Calculated properties

Compound & Symmetry & System & Theory & Remark & Result \\
\hline
TaGe$_2$ & - & (0001)-oriented slab, approx. thickness 11 Å, As instead of the outermost Ge & PBEsol & - & vacuum work function 4.38 eV \\
Co3Ni3Sn4Te2S2 & Cm & - & LDA & - & atomic volume 16.5 Å³/atom \\
tetragonal YNi$_2$Si$_2$ & I4/mmm, tetragonal & neutral vacancy on the Si sublattice, 25-atom cell, chemical potentials of the pure elements & PBEsol & - & defect formation energy 3.31 eV \\
monoclinic ordered HfMo$_{0.5}$W$_{0.5}$O$_5$ & Cm, monoclinic & - & RPBE & doubtful: the cell and its end members may not have kept one structure & enthalpy of mixing ΔH$_{mix}$ from the Pm end members HfWO$_5$ and HfMoO$_5$ 0.867 meV per atom \\